Computed values

With DFT-LDA, we obtain for ordered TiS0.25Se1.75 [P3m1] (on the lattice of Mo4SSe7) a density of states within about 0.4 eV of the Fermi level of 0.501 states/eV per atom.